DFT results

DFT-PBE gives InCu3O2 (Cmme) (remark: doubtful: it includes the strain energy of another functional's geometry) a formation enthalpy of -0.41 eV per atom.